Calculated properties

Task: estimate the r2SCAN result for Zr5Al3N (P6_3/mcm).
Answer: 450 nm reflectance 49 %, 550 nm reflectance 51 %, 633 nm reflectance 54 % and 650 nm reflectance 55 %

Q: What does r2SCAN give for Ti2Nb6Mo (P-1)?
A: The 450 nm reflectance is 54 %, the 550 nm reflectance is 55 %, the 633 nm reflectance is 58 % and the 650 nm reflectance is 60 %.

Q: What does r2SCAN give for La2RuAgIn (P21/m)?
A: The 450 nm reflectance is 53 %, the 550 nm reflectance is 54 %, the 633 nm reflectance is 56 % and the 650 nm reflectance is 56 %.

Task: estimate the r2SCAN result for Ca3Cu6Zn2 (Im-3m).
Answer: 450 nm reflectance 52 %, 550 nm reflectance 63 %, 633 nm reflectance 70 % and 650 nm reflectance 72 %

Q: What does r2SCAN give for La3InO3 (C2/m)?
A: The 450 nm reflectance is 32 %, the 550 nm reflectance is 32 %, the 633 nm reflectance is 40 % and the 650 nm reflectance is 41 %.

Q: What does r2SCAN give for Mg3Ir3Si8 (F-43m)?
A: The 450 nm reflectance is 39 %, the 550 nm reflectance is 43 %, the 633 nm reflectance is 50 % and the 650 nm reflectance is 50 %.

Task: estimate the r2SCAN result for Sr3Al2Si4 (C2/m).
Answer: 450 nm reflectance 48 %, 550 nm reflectance 47 %, 633 nm reflectance 47 % and 650 nm reflectance 47 %

Task: estimate the r2SCAN result for BaNiCuZn (R3m).
Answer: 450 nm reflectance 55 %, 550 nm reflectance 56 %, 633 nm reflectance 59 % and 650 nm reflectance 59 %

Task: estimate the r2SCAN result for ScPdCuZn (F-43m).
Answer: 450 nm reflectance 35 %, 550 nm reflectance 30 %, 633 nm reflectance 75 % and 650 nm reflectance 78 %

Task: estimate the r2SCAN result for ThIrSi3 (I4mm).
Answer: 450 nm reflectance 49 %, 550 nm reflectance 51 %, 633 nm reflectance 51 % and 650 nm reflectance 51 %

Q: What does r2SCAN give for Ba3InAlGe2 (Imm2)?
A: The 450 nm reflectance is 45 %, the 550 nm reflectance is 43 %, the 633 nm reflectance is 42 % and the 650 nm reflectance is 43 %.

Q: What does r2SCAN+rVV10 give for AuIn2Te (Pmn2_1)?
A: The 450 nm reflectance is 57 %, the 550 nm reflectance is 60 %, the 633 nm reflectance is 57 % and the 650 nm reflectance is 57 %.